- amorphous SiOCN with 11 at.% H (Si40O40N18C10H14 model), reaction Si-C + H2 → Si-H + H-C of one molecule with one Si-C bond, at one 1.98 Å bond picked for a low transition state, with the attacked Si bonded to 2 O, 1 N and 1 C, and the leaving C to 2 H and 2 Si at angles of 97°, 109° and 140° to the bond: rev-vdW-DF2 on r2SCAN+rVV10 geometries (remark: barely checked against measurements; the glass is a bond-switching model; other bonds change too; probably about 0.2 eV too low, to judge by coupled cluster on molecules) ΔE‡ (relative to the separated gas molecule and glass) 1.83 eV, energy barrier relative to the most stable pre-reaction complex at the bond 1.95 eV
- hydrogenated amorphous SiCN with 39 atomic percent hydrogen (simulated as Si36N22C28H54), one He atom, TS, one cell's bottleneck, 13 Si/10 C/3 N ring, center 1.98 Å from nearest pristine-glass atom, min. contact 2.04 Å (He–H): r2SCAN+rVV10 (remark: the glass is a bond-switching model) net charge on the He atom by Bader partitioning -0.02 e, largest single-atom displacement of the glass network 0.29 angstrom, strain energy of the glass network 0.03 eV